Formula  Symmetry  System  Functional  Remark  Result
Ni2CoHf2MgSb3  P3m1  gap: HSE06, wavelength: 365, period: 100, width: 30, height: 200  Meep, on r2SCAN with the gap of HSE06  -  optical transmission through the wire-grid polarizer (WGP) at 365 nm 50 %
SnBi2S4  R-3m  gap: HSE06, wavelength: 365, period: 100, width: 30, height: 150  an index that was given by hand  with an index that was given by hand  optical transmission through the wire-grid polarizer (WGP) at 365 nm 58 %; 365 nm refractive index (RI) of the film 4.02; film extinction coefficient at 365 nm 2.49
MoGeSi  P4/nmm  gap: HSE06, wavelength: 365, period: 100, width: 30, height: 150  an index that was given by hand  with an index that was given by hand  optical transmission through the wire-grid polarizer (WGP) at 365 nm 58 %; 365 nm refractive index (RI) of the film 4.02; film extinction coefficient at 365 nm 2.49
BiAg6Li11NaSb5  P-4m2  -  Meep, on r2SCAN with the gap of HSE06  -  optical transmission through the wire-grid polarizer (WGP) at 365 nm 58 %